DFT results

MACE-MPA-0 (machine-learned potential) gives PdPtRhCr in P4mm ((100) plane strained biaxially by +3%, remaining dimensions unchanged) a total energy per atom referenced to zero strain of 36.86 meV per atom and an average of the two in-plane principal stresses (tension taken as positive) of 12.47 GPa.